Simulation summary

| compound | system | method | remark | result |
|---|---|---|---|---|
| alpha-aluminium oxide | Al self-interstitial (Al_i), charge +1, atom: O with 5 Al at 1.93 to 2.20 Å, 1.9 Å from the defect | r2SCAN ΔSCF | such values missed their lab check | core-level O 1s binding-energy shift (relative to the perfect crystal) 0.85 eV; initial-state part of the O 1s shift (relative to the perfect crystal) 1.12 eV; final-state (screening) part of the O 1s shift (relative to the perfect crystal) -0.27 eV |
| acidic Ge–O hydrolysis (cluster: GeCl3-OGeH3, model for: GeO2, etchant: aq. H3O⁺) | 3 further explicit waters, etchant at 1 mol/L, associative path | ωB97M-V/SMD//B3LYP-D4 | this method missed its lab check | electronic energy of the reactant complex relative to the separated reactants -27.1 kJ/mol; electronic energy of the first transition state relative to the separated reactants (Ge-O forms) -13.7 kJ/mol; electronic energy of the first intermediate relative to the separated reactants (adduct) -22.8 kJ/mol; electronic energy of the second transition state relative to the separated reactants (H transfer) -10.1 kJ/mol; electronic energy of the second intermediate relative to the separated reactants (adduct) -11.8 kJ/mol; electronic energy of the third transition state relative to the separated reactants (H transfer) -8.3 kJ/mol |
| Ag(100) with a single Ag adatom | - | r2SCAN+rVV10 | this method missed its lab check on barriers | hopping diffusion barrier in the easiest direction 0.542 eV; barrier for exchange with a surface atom 0.702 eV |
| c-elemental silicon | substitutional Zn neighboring substitutional Bi (Zn_Si–Bi_Si), net spin 1 μB at charge 0 and 0 μB at charge -1 | HSE06 | - | transition level above valence band (0/-1) 0.29 eV; transition level below conduction band (0/-1) 0.85 eV |
| CH3OH* + F* → CH3O* + HF* on Ir(211) | - | rev-vdW-DF2 | the saddle is mainly another motion than the bond's breaking | O-H distance in the transition state (breaking bond) 1.06 Å; H-F distance in the transition state (forming bond) 1.38 Å; magnitude of the transition state's imaginary frequency (rigid slab) 49 cm-1; net Bader charge on the adsorbate in the transition state -0.51 e; zero-point correction to the forward barrier -0.02 eV |
| Si(OCH3)4 + BH3 → SiH(OCH3)3 + BH2OCH3 (gas-phase ligand exchange) | - | transition-state theory with Eckart tunneling on PBE0-D3(BJ)//ωB97X-D3(BJ) | not checked against measurements; overstated, as the saddle lies below the reactants | log10 of the rate constant in cm³ molecule⁻¹ s⁻¹ (100 °C, high-pressure limit) -14.3; log10 of the rate constant in cm³ molecule⁻¹ s⁻¹ (200 °C, high-pressure limit) -14.2; log10 of the rate constant in cm³ molecule⁻¹ s⁻¹ (300 °C, high-pressure limit) -14.1; log10 of the rate constant in cm³ molecule⁻¹ s⁻¹ (400 °C, high-pressure limit) -14.0 |
| gas-phase reaction Al(hfac)(CH3)2 → Al(hfac)(CH2) + CH4 | hfac: hexafluoroacetylacetonate | rev-vdW-DF2//PBE0-D3(BJ) | not checked against measurements; a ground state's spin is unsure | reaction enthalpy at 298 K 228.9 kJ/mol |
| an isolated pair of neutral Ne and Ru atoms | lowest electronic state found, classical scattering by the repulsive part of the potential, by centre-of-mass energy | scalar-relativistic ωB97M-V | not checked against measurements | momentum-transfer cross section (at 100 eV) 3.12 Å²; momentum-transfer cross section (at 300 eV) 1.80 Å²; momentum-transfer cross section (at 1000 eV) 0.915 Å²; momentum-transfer cross section (at 3000 eV) 0.430 Å² |